HSE06 run on rhombohedral CaMgP2Se6 [#146] finished: ε_∞ = 5.52, n = 2.35, linear birefringence = 0.347, electronic zero-frequency reflectivity R(0) = 0.162, electronic contribution to the polarizability = 36.5 Å³ per formula unit
HSE06 run on rhombohedral Ca2AgRuO6 [#146] finished: ε_∞ = 17.2, n = 4.15, linear birefringence = 0.201, electronic zero-frequency reflectivity R(0) = 0.374, electronic contribution to the polarizability = 25.2 Å³ per formula unit
HSE06 run on alpha-dimagnesium diphosphate finished: ε_∞ = 2.55, n = 1.60, linear birefringence = 0.016, electronic zero-frequency reflectivity R(0) = 0.053, electronic contribution to the polarizability = 9.73 Å³ per formula unit [observed: refractive index = 1.604 (monoclinic, at 589 nm)]
HSE06 run on demartinite (KSF) finished: ε_∞ = 1.88, n = 1.37, linear birefringence = 0.007, electronic zero-frequency reflectivity R(0) = 0.025, electronic contribution to the polarizability = 6.74 Å³ per formula unit [observed: K2SiF6 (Fm-3m): refractive index = 1.339 (single crystal, at 589 nm, 298 K)]